{"formula": "clean a-HfO2 surface", "case": "bis(ethylcyclopentadienyl)ruthenium adsorbed on a full inhibitor layer of aniline (bound by aniline → C6H6N* + H*; 1.7 per nm²), cell footprint 1.19 nm²", "xc": "HSE06-D3(BJ)//r²SCAN+rVV10", "remark": "not checked against measurements; crowded by its periodic images; one patch of a glass that a learned potential made", "adsorption energy for molecular (undissociated) adsorption, negative if favorable [eV]": -1.19}
{"formula": "NH-covered TiN(111) with one group on every site that the next nitrogen layer would occupy", "case": "reaction Ru(tmm)(CO)3 → Ru(tmm)(CO)2* + CO (Ru(tmm)(CO)3 = tricarbonyl(trimethylenemethane)ruthenium), supercell area 0.93 nm², p_gas = 10 Pa", "xc": "transition-state theory on optB88-vdW//r²SCAN+rVV10", "remark": "r2SCAN+rVV10 missed its lab check on sticking probabilities; a product has no bond to the surface, and might desorb", "lg(k_rev/s⁻¹), T = 250 °C": 9.0}
{"formula": "amorphous SiO2 with 4.1×10¹⁴ OH/cm²", "case": "reaction O-H* + Ta(NtBu)(NMe2)3 → O-Ta(NtBu)(NMe2)2* + HNMe2 (Ta(NtBu)(NMe2)3 = (tert-butylimido)tris(dimethylamido)tantalum) at a full inhibitor layer of (dimethylamino)trimethylsilane (bound by SiMe3(NMe2) + H* → SiC3H9* + C2H7N; 2.8 per nm²), supercell area 1.45 nm², p_gas = 10 Pa", "xc": "transition-state theory on HSE06-D3(BJ)//r²SCAN+rVV10", "remark": "not checked against measurements; from a constrained structure, not a true saddle; one patch of a glass that a learned potential made; the slab has a lower form; with estimated vibrations", "common logarithm of the net per-site reaction rate in s⁻¹ at 150 °C, competition from other reactions ignored": -22.7, "common logarithm of the net per-site reaction rate in s⁻¹ at 250 °C, competition from other reactions ignored": -19.2, "common logarithm of the net per-site reaction rate in s⁻¹ at 350 °C, competition from other reactions ignored": -16.8}